First-principles data

| Crystal | Symmetry | System | Theory | Remark | Result |
|---|---|---|---|---|---|
| Bi5S8 | F-43m | (100) surface | RPBE | relaxed again to a volume 9% larger than its try's | energy of oxygen adsorption with the revised Perdew–Burke–Ernzerhof (RPBE) functional 1.66 eV |
| YZrRu2 | P4/mmm | - | r²SCAN+rVV10 | - | mass density 8.71 g/cc; decomposition energy (negative if stable) -4 meV per atom; cohesive energy 6.47 eV atom⁻¹; DOS(EF) 0.37 per eV per atom |